Computed values

## InScY₂N₄ [C2]
vdW-DF3-opt1 results
remark: doubtful: it includes the strain energy of another functional's geometry
enthalpy of formation: -1.5 eV/atom

## PbGa₈ [I4/mmm]
SOGGA results
enthalpy of formation: 0.0 eV/atom

## Pd₂LiCs₃H₄ [Amm2]
PET-MAD-S 1.6+D3(BJ) (machine-learned potential) results
enthalpy of formation: -0.2 eV/atom

## Ca2MgO3 [P-3m1]
r2SCAN results
enthalpy of formation: -3.1 eV/atom

## TiLa₄PS₂ [P2/m]
HSE06 results
enthalpy of formation: -1.3 eV/atom

## Cu₂AgRh [Pmm2]
SevenNet-0 (machine-learned potential) results
enthalpy of formation: 0.1 eV/atom

## Fe2S3 [C2/m]
r2SCAN results
remark: doubtful
enthalpy of formation: -0.3 eV/atom

## Ti₂AlC [Cmmm]
PET-OMat-S (machine-learned potential) results
enthalpy of formation: -0.3 eV/atom